First-principles data

CaTlO6Cl (space group P312)
functional: r2SCAN+D3(BJ)-ATM
lowest optical phonon at the zone centre (negative if imaginary): -55.51 cm⁻¹
mean electronic relative permittivity: 4.046
long-wavelength refractive index (mean over directions): 2.011

MoPt$_4$ (space group I4/m, #87), ε$_{biax}$ = +1% in the (001) plane, all other strains zero
functional: PBEsol
lowest optical phonon at the zone centre (negative if imaginary): 112.1 cm⁻¹

BaSrPd2Zn2 (space group P-3m1)
functional: HSE06
lowest optical phonon at the zone centre (negative if imaginary): 59.49 cm⁻¹

In$_2$Si$_2$O$_7$ (space group C2/m, #12), -2.4% strain along [010], no Poisson relaxation
functional: PBEsol
lowest optical phonon at the zone centre (negative if imaginary): 106.2 cm⁻¹
mean electronic relative permittivity: 3.490
long-wavelength refractive index (mean over directions): 1.868

HfO2 (space group P42/nmc), -2.4% biaxial strain in the (001) plane
functional: r²SCAN
lowest optical phonon at the zone centre (negative if imaginary): 114.2 cm⁻¹
mean lattice thermal conductivity at 300 K: 7.193 W/(m K)
lattice thermal conductivity across the c axis at 300 K: 8.079 W/(m K)
lattice thermal conductivity along the c axis at 300 K: 5.422 W/(m K)
mean lattice thermal conductivity at 300 K with a single isotope of each element: 7.204 W/(m K)
observed: unstrained HfO2 (monoclinic, P21/c): thermal conductivity 1.14 W/(m K); unstrained HfO2 (phase not stated): thermal conductivity 1.73 W/(m K) (ceramic, density 9.0 g/cm3), thermal conductivity 1.14 W/(m K) (298 to 698 K)

Be2HgZnTe4 (space group P3m1)
functional: HSE06
lowest optical phonon at the zone centre (negative if imaginary): 24.99 cm⁻¹

Ni2In-type CaH$_2$ (space group P6$_3$/mmc, #194), unrelaxed symmetry: Cmcm
functional: PBEsol
lowest optical phonon at the zone centre (negative if imaginary): 162.5 cm⁻¹

Pb$_5$SnS$_4$Se$_2$ (space group P$\bar{3}$m1, #164), ε$_{biax}$ = +2.4% in the (11$\bar{2}$0) plane, all other strains zero
functional: r²SCAN
lowest optical phonon at the zone centre (negative if imaginary): -83.52 cm⁻¹

Nb$_4$Mn (space group I4/m, #87)
functional: PET-MAD-S 1.6 (machine-learned potential)
lowest optical phonon at the zone centre (negative if imaginary): 137.9 cm⁻¹

LaPdSi (space group I4$_1$md, #109), +0.75% [110] uniaxial strain
functional: PET-OMat-S (machine-learned potential)
lowest optical phonon at the zone centre (negative if imaginary): 66.01 cm⁻¹

ordered Hf$_{0.5}$Zr$_{0.25}$Ti$_{0.25}$N (space group Pmm2, #25)
functional: SevenNet-0 (machine-learned potential)
lowest optical phonon at the zone centre (negative if imaginary): -33.46 cm⁻¹

MoPt$_3$ (space group Pm$\bar{3}$m, #221)
functional: PET-OMat-S (machine-learned potential)
lowest optical phonon at the zone centre (negative if imaginary): 96.66 cm⁻¹

Y$_2$CuPd (space group Fm$\bar{3}$m, #225)
functional: vdW-DF3-opt2
lowest optical phonon at the zone centre (negative if imaginary): 75.03 cm⁻¹

PbSnTe2 (space group R3m)
functional: LDA
lowest optical phonon at the zone centre (negative if imaginary): 50.12 cm⁻¹

GePTe3 (space group R-3), +3% biaxial strain in the (0001) plane
functional: PET-OMAD-S+D3(BJ) (machine-learned potential)
lowest optical phonon at the zone centre (negative if imaginary): 66.70 cm⁻¹

NaAlS2 (space group C2/c)
functional: HSE06
lowest optical phonon at the zone centre (negative if imaginary): 73.57 cm⁻¹

Sc$_4$SbGaN$_2$ (space group P$\bar{6}$m2, #187)
functional: PET-OMat-S (machine-learned potential)
lowest optical phonon at the zone centre (negative if imaginary): 74.16 cm⁻¹

BP (space group P$\bar{6}$m2, #187), -2% [1$\bar{1}$00] uniaxial strain
functional: LDA
lowest optical phonon at the zone centre (negative if imaginary): 40.13 cm⁻¹

ordered BeHg$_2$Te$_{0.5}$Se$_{2.5}$ (space group Cm, #8), -4.5% equibiaxial strain in (001)
functional: PET-OMAD-S+D3(BJ) (machine-learned potential)
lowest optical phonon at the zone centre (negative if imaginary): 21.18 cm⁻¹

TaNb$_2$W$_2$V (space group Cmmm, #65)
functional: PBEsol
lowest optical phonon at the zone centre (negative if imaginary): 53.41 cm⁻¹
electron-phonon coupling constant λ: 0.624
electrons' mean free path at 300 K: 5.859 nm

CdHe$_2$TiF$_6$ (space group Fm$\bar{3}$m, #225)
functional: LDA
lowest optical phonon at the zone centre (negative if imaginary): -37.56 cm⁻¹

NS$_2$ (space group Im$\bar{3}$, #204)
functional: LDA
lowest optical phonon at the zone centre (negative if imaginary): -28.05 cm⁻¹

BiSb$_3$P$_4$Se$_4$ (space group P1, #1)
functional: MACE-MPA-0+D3(BJ) (machine-learned potential)
lowest optical phonon at the zone centre (negative if imaginary): 29.45 cm⁻¹

TiNbRu$_3$Ga (space group Amm2, #38), -3% [001] uniaxial strain
functional: r²SCAN
lowest optical phonon at the zone centre (negative if imaginary): 133.6 cm⁻¹

In2Te5 (space group C2/m), +1.5% uniaxial strain along [010]
functional: r2SCAN+D3(BJ)
lowest optical phonon at the zone centre (negative if imaginary): 24.38 cm⁻¹

NiCu$_2$Sn$_2$ (space group P$\bar{6}$m2, #187)
functional: r²SCAN
lowest optical phonon at the zone centre (negative if imaginary): 86.30 cm⁻¹

ZnSeF (space group C2, #5), ε$_{biax}$ = +2.4% in the (001) plane, all other strains zero
functional: MACE-MPA-0+D3(BJ) (machine-learned potential)
lowest optical phonon at the zone centre (negative if imaginary): 78.08 cm⁻¹

V$_2$GaC MAX phase
functional: r²SCAN
lowest optical phonon at the zone centre (negative if imaginary): 99.46 cm⁻¹

Lu$_2$Sc$_3$AgSe$_8$ (space group R3m, #160)
functional: r²SCAN
lowest optical phonon at the zone centre (negative if imaginary): 53.73 cm⁻¹

Ba$_2$SrMn$_2$O$_8$ (space group R$\bar{3}$m, #166), +1.5% equibiaxial strain in (0001)
functional: PBEsol
lowest optical phonon at the zone centre (negative if imaginary): -57.96 cm⁻¹

In$_2$GaAs$_3$ (space group Cmc2$_1$, #36)
functional: PBEsol
lowest optical phonon at the zone centre (negative if imaginary): 37.95 cm⁻¹
mean lattice thermal conductivity at 300 K: 11.47 W/(m K)
mean lattice thermal conductivity at 300 K with a single isotope of each element: 11.50 W/(m K)

Rb2AuBr (space group R-3m), on the lattice of Rb2AuCl
functional: GAM
lowest optical phonon at the zone centre (negative if imaginary): 52.46 cm⁻¹
mean electronic relative permittivity: 3.138
long-wavelength refractive index (mean over directions): 1.771
birefringence (extraordinary less ordinary index): -0.043